Calculated properties

With GGA-PBEsol, we obtain for Mo$_5$Nb$_2$ [I4/mmm, tetragonal] a density of states N(E) averaged over approximately E$_F$ ± 0.2 eV of 0.535 states/eV per atom. With TPSS, we obtain for Ba$_5$In [P4/mmm, tetragonal] a density of states N(E) averaged over approximately E$_F$ ± 0.2 eV of 1.514 states/eV per atom.